First-principles data

[DFT (r2SCAN)] Zr2SnO5 (space group P21/c): density = 5.32 g/cm³, energy relative to the most stable decomposition products = 63 meV atom⁻¹, cohesion energy = 6.70 eV/atom
[r²SCAN+D4] Al3AsO6 (space group P-3): density = 4.02 g/cm³, energy relative to the most stable decomposition products = 17 meV atom⁻¹
[PBE+D3] NbO₂Cl (niobium dioxychloride) (space group #62): density = 3.60 g/cm³
[r²SCAN+rVV10] BeCsAs (space group #194): density = 4.62 g/cm³, energy relative to the most stable decomposition products = 103 meV atom⁻¹, cohesion energy = 3.06 eV/atom